Simulation summary

| formula | symmetry | case | functional | remark | ¹⁷O quadrupolar coupling constant C_Q [MHz] | integrated spin magnetization in the atom's Voronoi volume [electrons] |
|---|---|---|---|---|---|---|
| baddeleyite-type HfO2 | - | Mn dopant on a Hf site, charge -1, spin 2, about C1 symmetry, nucleus: O with 3 Hf at 2.08 to 2.18 Å and 1 Mn at 2.26 Å, 2.26 Å from the atom with the most spin | r2SCAN on HSE06 geometries | - | -0.94 | 0.051 |
| α-quartz SiO2 | - | Zr dopant on a Si site paired with an O self-interstitial, charge +2, spin 1, about C1 symmetry, nucleus: O with 2 Si at 1.61 to 1.62 Å, 2.57 Å from the atom with the most spin | r2SCAN on HSE06 geometries | - | -5.14 | 0.017 |
| α-Al2O3 | R-3c | H interstitial defect paired with a H interstitial defect, charge -1, spin 1/2, about C1 symmetry, nucleus: O with 4 Al at 1.86 to 1.99 Å and 1 H at 2.02 Å, 2.02 Å from the atom with the most spin | r2SCAN on HSE06 geometries | this charge is never the stable one | 2.15 | 0.053 |